[r2SCAN+D3(BJ)] Zr3SSe5 (Cm): shear modulus (Hill average) = 24.05 GPa, Young's modulus (Hill average) = 58.55 GPa, Poisson's ratio (Hill average) = 0.217
[PBE] AlGaSb2 (P-4m2): shear modulus (Hill average) = 29.35 GPa, Young's modulus (Hill average) = 73.21 GPa, Poisson's ratio (Hill average) = 0.247, longitudinal speed of sound in a polycrystal = 4.306 km/s, transverse speed of sound in a polycrystal = 2.496 km/s, elastic Debye temperature = 265.5 K
[PET-MAD-S 1.6 (machine-learned potential)] Na2Ga3 (I4/mmm): shear modulus (Hill average) = 11.96 GPa, Young's modulus (Hill average) = 31.96 GPa, elastic constant C11 = 82.15 GPa, elastic constant C12 = 17.53 GPa, elastic constant C13 = 11.35 GPa, elastic constant C33 = 54.48 GPa
[PBE] Ga5As4Sb (R3m): shear modulus (Hill average) = 30.75 GPa, Young's modulus (Hill average) = 78.03 GPa, elastic constant C11 = 98.54 GPa, elastic constant C12 = 43.70 GPa, elastic constant C13 = 25.46 GPa, elastic constant C33 = 120.1 GPa